* bilayer of SnSSe (S-Sn-Se from the bottom) in AbC BaC stacking, sites lettered from the bottom, anions in capitals: LDA (remark: not checked against measurements) energy referenced to the AbC AcB stacking order -15.26 meV per unit cell, vdW gap d_vdW (atomic plane to atomic plane) 2.696 Å, out-of-plane potential difference (top minus bottom, in vacuum) 417.3 mV, interlayer shear frequency ω_S in the rigid-layer model 24.0 cm-1, rigid-layer breathing mode frequency 32.5 cm-1